Simulation summary

DFT (r2SCAN) gives GdTi3Te6 (R-3) a net spin moment of 0.80 μB per atom. DFT (r2SCAN) predicts that Fe6ZnInN2 (R-3m) has a computed E_g of 0.00 eV.